Computed values

Q: What does HSE06 give for a pair made of boron substituting for silicon and chlorine substituting for carbon in 4H-SiC (4H polytype, charge +1, spin 1/2, on the hexagonal site of C and the quasi-cubic site of Si, about C1 symmetry, nucleus: C with 4 Si at 1.83 to 1.91 Å, 1.83 Å from the atom with the most spin)?
A: The principal ¹³C hyperfine value (smallest in size) is 27.9 MHz, the principal ¹³C hyperfine value (middle in size) is 28.1 MHz, the principal ¹³C hyperfine value (largest in size) is 32.8 MHz and the core-polarization part of the isotropic ¹³C hyperfine coupling is 0.43 MHz.